Compound, Case, Functional, Result
Cu substituting for Mo at the (112)[1-10] symmetric tilt grain boundary in C11b MoSi2, 4.89 solute atoms per nm², DFT (r2SCAN), "shortest copper-silicon distance 2.40 Å; shortest copper-molybdenum distance 2.98 Å; Bader charge on the copper solute -0.13 e; GB expansion along the plane normal, referenced to the clean GB 0.01 Å"
Cu-for-Ni substitution at the (110) twin boundary of MnP-structure NiSi, 1.47 solute atoms/nm², DFT (r2SCAN), "shortest copper-silicon distance 2.35 Å; shortest copper-nickel distance 2.59 Å; Bader charge on the copper solute -0.13 e; GB expansion along the plane normal, referenced to the clean GB 0.03 Å"